DFT results

[DFT (PBEsol)] InRhHf4 in P4/mmm, no. 123: C33 = 133.5 GPa, C44 = 82.79 GPa, ν_H = 0.318, longitudinal sound velocity v_l (polycrystalline) = 3.901 km s⁻¹, transverse wave speed c_T in a polycrystalline solid = 2.017 km s⁻¹, elastic Debye temperature θ_D = 248.0 K
[DFT (PBEsol)] AgPdZr4 in I422, no. 97: C33 = 194.1 GPa, C44 = 25.32 GPa, ν_H = 0.423, longitudinal sound velocity v_l (polycrystalline) = 4.378 km s⁻¹, transverse wave speed c_T in a polycrystalline solid = 1.601 km s⁻¹, elastic Debye temperature θ_D = 199.4 K